Compound	Case	Method	Remark	Result
InGaZnO4 in a low-density amorphous state at 4.75 g/cm³	O atom (neighbours Ga at 1.84 Å (which has 4 O), Zn at 1.94 Å (4 O), In at 2.14 Å (5 O)), defect-free, quenched sample 1, 1 eV broadening, energy scale calibrated to ZnO's measured peak	r2SCAN with a full core hole	not checked against measurements; a learned potential made the glass	oxygen K-edge photoabsorption cross section at peak 1 of 5 0.98 Mb; cross section at the 2nd of 5 maxima in the O K-edge NEXAFS 0.85 Mb; O K-edge XAS peak height (absolute cross section, 3rd of 5 peaks) 0.65 Mb; O K-edge XAS peak cross-section (peak 4 of 5) 0.43 Mb; O K-edge XAS peak cross-section (peak 5 of 5) 0.53 Mb
amorphous In-Ga-Zn oxide (In:Ga:Zn = 2:1:2)	O atom (neighbours In at 2.12 Å (which has 5 O), In at 2.16 Å (6 O), In at 2.21 Å (6 O), In at 2.25 Å (7 O)), defect-free, quenched sample 1, 1 eV broadening, energy scale calibrated to ZnO's measured peak	r2SCAN with half a core hole	not checked against measurements; a learned potential made the glass	oxygen K-edge photoabsorption cross section at peak 1 of 3 1.38 Mb; cross section at the 2nd of 3 maxima in the O K-edge NEXAFS 0.83 Mb; O K-edge XAS peak height (absolute cross section, 3rd of 3 peaks) 0.50 Mb
amorphous multicomponent oxide with In, Ga and Zn cations in a mole ratio of 1:2:1	O atom (neighbours Ga at 1.96 Å (which has 5 O), In at 2.07 Å (5 O), In at 2.12 Å (6 O); 3.97 Å from the defect) at an O vacancy (charge 0; the missing O was bonded to 2 Ga and 1 Zn; nearest metals Zn at 1.6 Å, Ga at 1.6 Å, Ga at 1.6 Å, Ga at 3.1 Å and Ga at 3.3 Å), 1 eV broadening, energy scale calibrated to ZnO's measured peak	LAK with a full core hole on r2SCAN geometries	not checked against measurements; a learned potential made the glass	oxygen K-edge photoabsorption cross section at peak 1 of 4 0.93 Mb; cross section at the 2nd of 4 maxima in the O K-edge NEXAFS 0.69 Mb; O K-edge XAS peak height (absolute cross section, 3rd of 4 peaks) 0.68 Mb; O K-edge XAS peak cross-section (peak 4 of 4) 0.36 Mb
amorphous In-Zn oxide (In:Zn = 1:1)	O atom (neighbours Zn at 2.04 Å (which has 4 O), In at 2.07 Å (5 O), In at 2.14 Å (5 O), In at 2.28 Å (6 O)), defect-free, quenched sample 3, 1 eV broadening, energy scale calibrated to ZnO's measured peak	r2SCAN with half a core hole	not checked against measurements; a learned potential made the glass	oxygen K-edge photoabsorption cross section at peak 1 of 2 1.08 Mb; cross section at the 2nd of 2 maxima in the O K-edge NEXAFS 1.00 Mb
a-InGaO (In:Ga = 3:1)	O atom (neighbours Ga at 1.85 Å (which has 5 O), Ga at 1.92 Å (5 O), In at 2.19 Å (6 O)), defect-free, quenched sample 4, 1 eV broadening, energy scale calibrated to ZnO's measured peak	LAK with a full core hole on r2SCAN geometries	not checked against measurements; a learned potential made the glass	oxygen K-edge photoabsorption cross section at peak 1 of 3 1.15 Mb; cross section at the 2nd of 3 maxima in the O K-edge NEXAFS 0.74 Mb; O K-edge XAS peak height (absolute cross section, 3rd of 3 peaks) 0.48 Mb
amorphous In-Ga-Zn oxide (In:Ga:Zn = 1:1:2)	O atom (neighbours Ga at 1.80 Å (which has 4 O), Zn at 1.87 Å (4 O), In at 2.14 Å (6 O)), defect-free, quenched sample 4, 1 eV broadening, energy scale calibrated to ZnO's measured peak	LAK with a full core hole on r2SCAN geometries	not checked against measurements; a learned potential made the glass	oxygen K-edge photoabsorption cross section at peak 1 of 4 1.05 Mb; cross section at the 2nd of 4 maxima in the O K-edge NEXAFS 0.73 Mb; O K-edge XAS peak height (absolute cross section, 3rd of 4 peaks) 0.73 Mb; O K-edge XAS peak cross-section (peak 4 of 4) 0.32 Mb
amorphous multicomponent oxide with In, Ga and Zn cations in a mole ratio of 3:1:2	O atom (neighbours Zn at 1.89 Å (which has 4 O), Zn at 1.99 Å (5 O), In at 2.15 Å (5 O), In at 2.39 Å (4 O); 3.57 Å from the defect) at an O vacancy (charge 0; the missing O was bonded to 2 In and 1 Ga; nearest metals In at 1.7 Å, In at 1.9 Å, Ga at 2.3 Å, In at 3.3 Å and In at 3.7 Å), 1 eV broadening, energy scale calibrated to ZnO's measured peak	r2SCAN with a full core hole	not checked against measurements; a learned potential made the glass; it may ionize in a larger cell	oxygen K-edge photoabsorption cross section at peak 1 of 3 1.18 Mb; cross section at the 2nd of 3 maxima in the O K-edge NEXAFS 0.56 Mb; O K-edge XAS peak height (absolute cross section, 3rd of 3 peaks) 0.57 Mb